First-principles data

According to PBEsol, Vac$_{\mathrm{Ni}}^{0}$ in Zn$_3$Ni$_2$PtZr$_3$ (P31m, no. 157) (27-atom cell) has an average DOS within approximately ±0.4 eV of the Fermi level of 0.739 states/eV per atom.
According to r2SCAN, Sr3Au2Pb4 (C2/m) has a mean atomic volume of 30.6 Å3/atom.